Computed values

Y2NiIr3Si4 in P-4m2 was studied in r2SCAN, where its plasma frequency equals 4.14 eV, its rms Fermi velocity equals 4.78 ×10⁵ m/s, its resistivity times mean free path equals 14.8 ×10⁻¹⁶ Ω m², its lowest plasma frequency equals 2.42 eV, its highest plasma frequency equals 4.77 eV and its resistivity times mean free path along best axis equals 11.3 ×10⁻¹⁶ Ω m².
Within r2SCAN+rVV10, BaAuSe<sub>2</sub> in P4mm, no. 99 is found to have a states at Fermi level with spin-orbit coupling of 0.18 per eV per atom.